| compound | space group | case | functional | average distance from each atom to its closest neighbor [Å] | distance between the top and bottom atomic planes of the slab [Å] | minimum nearest-neighbour distance [Å] |
|---|---|---|---|---|---|---|
| Rh4Ni | No. 87 | (100) facet, 8.8 Å film | r²SCAN | 2.593 | 8.058 | 2.562 |
| Ca3Mg2In3 | No. 71 | (010) facet, 7.4 Å film | r²SCAN | 3.133 | 5.496 | 2.947 |
| SrMg4 | No. 87 | (110) facet, 10.2 Å film | r²SCAN | 3.126 | 8.591 | 2.908 |
| Pt4Ni3Ga | I4/mmm | (100) surface, 5.8 Å film | GGA-PBEsol | 2.560 | 4.208 | 2.522 |